Simulation summary

formula, functional, remark, result
film of Ti(10-10) [P6_3/mmc] on SiC(110) [F-43m], r2SCAN+rVV10, this method failed a lab check: work of separation, work of separation 4.40 J/m²
film of TiW(111) [Fd-3m] [bcc (111)] on Ni2Si(100) [Pnma], r2SCAN+rVV10, -, work of separation 5.28 J/m²; shortest distance across 2.46 Å; contact potential -1.30 eV
I-42d ZnSnP2(110) on F-43m GaAs(110), r2SCAN+rVV10, -, work of separation 1.81 J/m²; shortest distance across 2.34 Å; interface dipole 0.0725 eV
film of LiBr(100) [Fm-3m] on CsS(101) [Immm], r2SCAN+rVV10, -, work of separation 0.146 J/m²; shortest distance across 3.65 Å; interface dipole 0.691 eV
"P63/mmc K3Sb(10-10) on Fm-3m RbH(110), fit 3", r2SCAN+rVV10, -, work of separation 0.297 J/m²; shortest distance across 2.66 Å; interface dipole 0.481 eV
film of CaWO4(001) [I4_1/a] on Cs2SnCl6(100) [Fm-3m], r2SCAN+rVV10, -, work of separation 0.204 J/m²; shortest distance across 3.03 Å; interface dipole 0.765 eV
film of KTaO3(100) [Pm-3m] on BaTiO3(100) [Amm2], r2SCAN+rVV10, -, work of separation 1.18 J/m²; shortest distance across 2.00 Å; interface dipole -2.61 eV
R-3m RbSmSe2(10-14) on R-3m RbHoSe2(10-14), r2SCAN+rVV10, -, work of separation 0.923 J/m²; shortest distance across 2.88 Å; interface dipole -0.00115 eV
"film of NiSb2(101) [Pnnm] on AlSb(100) [F-43m], lattice match 2", r2SCAN+rVV10, this method failed a lab check: work of separation, work of separation 1.10 J/m²
bilayer PdTe2, r2SCAN+rVV10, this method failed a lab check: work of separation, work of separation 0.571 J/m²
film of Ru(10-11) [P6_3/mmc] on ZrSiO4(110) [I4_1/amd], r2SCAN+rVV10, this method failed a lab check: work of separation, work of separation 1.46 J/m²
"film of CuAlO2(11-20) [R-3m] on AgScO2(0001) [R-3m], lattice match 3", r2SCAN+rVV10, -, work of separation 1.13 J/m²; shortest distance across 2.19 Å; interface dipole -0.0456 eV
F-43m ZnTe(110) on Fm-3m Mg2Ge(110), r2SCAN+rVV10, -, work of separation 1.25 J/m²; shortest distance across 2.46 Å; interface dipole 0.413 eV
film of TiB2(0001) [P6/mmm] on ZrNi3(0001) [P6_3/mmc], r2SCAN+rVV10, -, work of separation 5.55 J/m²; shortest distance across 2.14 Å; contact potential 1.54 eV
film of CaS(100) [Fm-3m] on PbS(100) [Fm-3m], r2SCAN+rVV10, -, work of separation 1.02 J/m²; shortest distance across 2.82 Å; interface dipole -0.589 eV
film of Al2O3(01-12) [R-3c] on PtS(101) [P4_2/mmc], r2SCAN+rVV10, -, work of separation 0.850 J/m²; shortest distance across 2.24 Å; interface dipole -0.351 eV